Task: estimate the r²SCAN result for monoclinic KCuPdS3 in C2/m.
Answer: energy of formation -0.59 eV per atom